First-principles data

r²SCAN+rVV10 run on a single O adatom on Au(100) finished: shortest distance to an Au atom at the most stable adsorption site = 2.09 angstrom, had at the global-minimum site (zero at the clean surface's outermost atom) = 0.99 angstrom, Bader charge at the lowest-energy site = -0.83 e, absolute Hirshfeld spin moment of the adatom at its most stable site = 0.00 μ_B